First-principles data

BaLaCuO4 (I4mm, tetragonal) / HSE06 (remark: doubtful: it relaxed to a cell whose proportions differ from the given one's by over 8%) / density of states within about 0.2 eV of the Fermi level 0.285 states/eV per atom
Mg3HfPd4 (P4/mmm, tetragonal) / BLYP / density of states within about 0.2 eV of the Fermi level 0.494 states/eV per atom
BaIr2Cu (R3m), -3.6% biaxial strain in the (0001) plane / r2SCAN-L / density of states within about 0.2 eV of the Fermi level 0.996 states/eV per atom / mean Fermi velocity 2.679 10⁵ m/s / energy relative to the unstrained cell 68.86 meV/atom / mean in-plane stress, positive in tension -13.73 GPa
CuAlTe2 (R-3m) / HSE12s / density of states within about 0.2 eV of the Fermi level 0.313 states/eV per atom / mean Fermi velocity 5.695 10⁵ m/s
ScZr3N (Pm-3m, cubic) / PBEsol / density of states within about 0.2 eV of the Fermi level 0.922 states/eV per atom / shear modulus (Hill average) 69.87 GPa / Young's modulus (Hill average) 178.4 GPa / elastic constant C11 212.3 GPa / elastic constant C12 93.88 GPa / elastic constant C44 78.04 GPa
BaCaMg (P4/nmm, tetragonal) / r2SCAN+SOC / density of states within about 0.2 eV of the Fermi level 1.068 states/eV per atom
Ti2Ga3N5 (Imm2, orthorhombic), using the Sc2Ga3N5 cell parameters / r²SCAN / density of states within about 0.2 eV of the Fermi level 0.311 states/eV per atom
TaTi5Rh2 (P-4m2, tetragonal) / HSE06 / density of states within about 0.2 eV of the Fermi level 0.934 states/eV per atom